First-principles data

crystal & symmetry & functional & formation energy referenced to the P3m1 phases of RbNaPb$_2$As$_2$ and RbNaPb$_2$Sb$_2$ [meV atom⁻¹] \\
\hline
RbNaPb2SbAs & Cm & DFT (LDA) & 8.421 \\